compound	space group	case	theory	remark	result
alpha-aluminium oxide	-	substitutional Ga on the Al site neighboring substitutional La on the Al site, charge +2, spin 1, about C1 symmetry, nucleus: O with 2 Al at 1.89 to 1.94 Å, 1 Ga at 1.94 Å, 1 O at 2.17 Å and 1 La at 2.23 Å, 2.17 Å from the atom with the most spin	DD-PBE0 on HSE06 geometries	-	isotropic ¹⁷O hyperfine coupling a -32.8 MHz; axial ¹⁷O hyperfine coupling b (A∥ = a + 2b) -23.0 MHz; quadrupole coupling eQVzz/h of ¹⁷O -3.80 MHz; net spin on the atom (in its Voronoi cell) 0.265 electrons
MgO	Fm-3m	N on O's site next to a vacancy of O, charge +2, spin 1/2, about C2 symmetry, nucleus: O with 6 Mg at 2.06 to 2.18 Å, 2.89 Å from the atom with the most spin, mean of 2 alike	HSE06	-	isotropic ¹⁷O hyperfine coupling a -5.34 MHz; axial ¹⁷O hyperfine coupling b (A∥ = a + 2b) -4.54 MHz; quadrupole coupling eQVzz/h of ¹⁷O -0.69 MHz; field-gradient asymmetry η 0.83; net spin on the atom (in its Voronoi cell) 0.024 electrons; net s spin on the atom (in its PAW sphere) 0.001 electrons
baddeleyite-type hafnium dioxide	-	substitutional W on the Hf site neighboring a Hf vacancy, charge -3, spin 1/2, about C1 symmetry, nucleus: O with 1 W at 1.81 Å and 1 Hf at 2.06 Å, 1.81 Å from the atom with the most spin	PBEsol on HSE06 geometries	-	isotropic ¹⁷O hyperfine coupling a 1.95 MHz; axial ¹⁷O hyperfine coupling b (A∥ = a + 2b) 2.24 MHz; quadrupole coupling eQVzz/h of ¹⁷O 2.45 MHz; net spin on the atom (in its Voronoi cell) 0.007 electrons
tetragonal germanium oxide	-	substitutional N on the O site neighboring substitutional N on the O site, charge 0, spin 1, about C2h symmetry, nucleus: O with 3 Ge at 1.88 to 1.92 Å, 2.69 Å from the atom with the most spin, mean of 4 alike	r²SCAN on HSE06 geometries	in a test radical the isotropic part was over 25% off the all-electron value	isotropic ¹⁷O hyperfine coupling a -3.53 MHz; axial ¹⁷O hyperfine coupling b (A∥ = a + 2b) -1.98 MHz
monoclinic zirconium oxide	P2₁/c	substitutional Ag on the Zr site, charge -2, spin 1/2, about C1 symmetry, nucleus: O with 3 Zr at 2.09 to 2.22 Å and 1 Ag at 2.12 Å, 2.12 Å from the atom with the most spin	HSE06	-	isotropic ¹⁷O hyperfine coupling a -40.6 MHz; axial ¹⁷O hyperfine coupling b (A∥ = a + 2b) -13.8 MHz; quadrupole coupling eQVzz/h of ¹⁷O -1.62 MHz; field-gradient asymmetry η 0.23; net spin on the atom (in its Voronoi cell) 0.079 electrons; net s spin on the atom (in its PAW sphere) 0.005 electrons
HfZrO4	Pc	Au on Hf's site, polar orthorhombic phase, Hf and Zr in alternate (001) planes, charge 0, spin 1/2, about C1 symmetry, nucleus: O with 1 Au at 2.04 Å, 2 Zr at 2.20 to 2.31 Å and 1 Hf at 2.29 Å, 2.85 Å from the atom with the most spin	r²SCAN on HSE06 geometries	in a test radical the isotropic part was over 25% off the all-electron value	isotropic ¹⁷O hyperfine coupling a -8.36 MHz; axial ¹⁷O hyperfine coupling b (A∥ = a + 2b) -4.56 MHz
α-quartz silicon dioxide	P3₂21	substitutional N on the O site neighboring substitutional S on the O site, charge 0, spin 1/2, about C1 symmetry, nucleus: O with 2 Si at 1.60 to 1.61 Å, 5.37 Å from the atom with the most spin	r²SCAN on HSE06 geometries	in a test radical the isotropic part was over 25% off the all-electron value	isotropic ¹⁷O hyperfine coupling a -3.16 MHz; axial ¹⁷O hyperfine coupling b (A∥ = a + 2b) -1.86 MHz
zircon-type hafnium orthosilicate	-	substitutional B on the Si site neighboring substitutional P on the Si site, charge -1, spin 1/2, about C1 symmetry, nucleus: O with 1 P at 1.68 Å and 2 Hf at 2.11 to 2.18 Å, 1.68 Å from the atom with the most spin	r²SCAN on HSE06 geometries	this charge is never the stable one; in a test radical the isotropic part was over 25% off the all-electron value	isotropic ¹⁷O hyperfine coupling a -154 MHz; axial ¹⁷O hyperfine coupling b (A∥ = a + 2b) -27.1 MHz
rutile titania	P4₂/mnm	substitutional Y on the Ti site, charge 0, spin 1/2, about C1 symmetry, nucleus: O with 3 Ti at 2.11 to 2.17 Å, with the most spin	HSE06	-	isotropic ¹⁷O hyperfine coupling a -51.1 MHz; axial ¹⁷O hyperfine coupling b (A∥ = a + 2b) -130 MHz; quadrupole coupling eQVzz/h of ¹⁷O -14.0 MHz; field-gradient asymmetry η 0.12; net spin on the atom (in its Voronoi cell) 0.882 electrons; net s spin on the atom (in its PAW sphere) 0.013 electrons
antiferrodistortive strontium titanium oxide	-	substitutional Ir on the Ti site, charge 0, spin 1/2, about C1 symmetry, nucleus: O with 2 Ti at 1.88 to 2.03 Å and 2 Sr at 2.67 to 2.69 Å, 4.44 Å from the atom with the most spin	r²SCAN on HSE06 geometries	some of the distortion may be the host's own; in a test radical the isotropic part was over 25% off the all-electron value	isotropic ¹⁷O hyperfine coupling a -1.48 MHz; axial ¹⁷O hyperfine coupling b (A∥ = a + 2b) -1.57 MHz